crystal  space group  system  functional  computed band gap [eV]
Al2Ga2N3As  P3m1  uniaxially strained by -3.6% along [0001]  hybrid DFT (HSE06)  0.00